First-principles data

HgAg₂GeSe₄(1 0 0) slab (#121), slab thickness = 11.8 Å by r2SCAN+D3(BJ) -> ionisation energy 6.1 eV
GeSiO₄(0 0 1) slab (#113), slab thickness = 16.8 Å by PBE0@PBE -> ionisation energy 8.1 eV
KAs(0 0 1) slab (#19), slab thickness = 11.5 Å by r2SCAN+D3(BJ) -> ionisation energy 2.0 eV
AlCu₂BSe₄(1 0 0) slab (#82), slab thickness = 13.4 Å by r2SCAN -> ionisation energy 5.7 eV
GaIn₄P₄Sb(0 1 0) slab (#44), slab thickness = 4.2 Å by HSE06 -> ionisation energy 4.9 eV
silver tetraiodomercurate(II) (#121), (1 0 1) face, slab thickness = 11.3 Å by LDA -> ionisation energy 6.0 eV
ZrS2Br2, neutral Zr vacancy in a sheet, 30-atom cell by HSE06 -> ionisation energy 6.5 eV
Pt₂CoO₆(10-11) slab (#162), slab thickness = 12.0 Å by HISS (remark: doubtful) -> ionisation energy 5.4 eV
Cd3Hg2SeTe4 (R3m), (11-20) surface, 6.8 Å film by PBEsol -> ionisation energy 5.2 eV
Ni₂Ge₃O₈(1 0 0) slab (#12), slab thickness = 4.7 Å by PBEsol -> ionisation energy 5.7 eV
cadmium(II) sulfide(11-20) slab (#160), slab thickness = 4.1 Å by HSE12s -> ionisation energy 6.8 eV [experimental value: CdS (P63mc): ionisation energy = 7.21 eV]
Tl2HgBr4 (C2/m), (100) surface, 11.8 Å film by HSEsol -> ionisation energy 6.4 eV
Rb2AgPS4 (P-1), (001) surface, 10.1 Å film by r2SCAN -> ionisation energy 4.2 eV
HgCaI₂(11-20) slab (#166), slab thickness = 6.6 Å by PBEsol -> ionisation energy 5.4 eV
BiTlLiCs(11-20) slab (#160), slab thickness = 7.3 Å by optB88-vdW -> ionisation energy 3.3 eV
HgP₂(1 0 0) slab (#96), slab thickness = 7.9 Å by HSE06 -> ionisation energy 4.8 eV